Ta3W2Mo3 (Immm), (100) surface, 6.4 Å film | BLYP (remark: doubtful: the cells may differ in a second way, such as a distortion that only some of them made, so their differences needn't come from the stated change) | work function 3.0 eV
AgSr2, (101) film, thickness ~10 Å, La replacing the outermost Sr atoms | HSE06 hybrid DFT | work function 2.8 eV
(10-10)-oriented Ni5Pd surface (P-62m), slab thickness = 15.1 Å | HSE12s (remark: doubtful) | work function 4.0 eV
CaAu2Al (R-3m), (11-20) surface, 8.9 Å film | r2SCAN+D3(BJ)-ATM | work function 4.0 eV